Computed values

Compound	Symmetry	Theory	Principal component of the electric field gradient at the barium site [×10²¹ V/m²]	Asymmetry parameter of the electric field gradient at Ba	Magnitude of C$_Q$(Ba) [MHz]	Ba NQR frequency ν$_{NQR}$ (highest line) [MHz]
BaO2	Pnma	r²SCAN	-2.51	0.97	14.3	8.21